PET-MAD-S 1.6 (machine-learned potential) gives WSO2 (Cmmm) (remark: doubtful: the cell and its end members may not have kept one structure) a ΔH$_{mix}$ relative to WO$_{3}$ (P6/mmm) and WS$_{3}$ (P6/mmm) of 256.3 meV atom⁻¹.
DFT-r2SCAN gives WS$_{2}$O (P6/mmm) (remark: doubtful: the cell and its end members may not have kept one structure) a ΔH$_{mix}$ relative to WO$_{3}$ (P6/mmm) and WS$_{3}$ (P6/mmm) of -10.85 meV atom⁻¹.